Computed values

SrMoPO2 (P4/mmm)
functional: DFT-r2SCAN
enthalpy of formation: -1.7 eV atom⁻¹

BaNi4O7 (P6_3/m)
functional: DFT-r2SCAN
enthalpy of formation: -1.4 eV atom⁻¹

Ni2CuSb (P4/mmm)
functional: DFT-HSE06
remark: doubtful: it includes the strain energy of another functional's geometry
enthalpy of formation: -0.1 eV atom⁻¹

Hf2OsAl3 (P63/mmc)
functional: DFT-PBEsol
enthalpy of formation: -0.6 eV atom⁻¹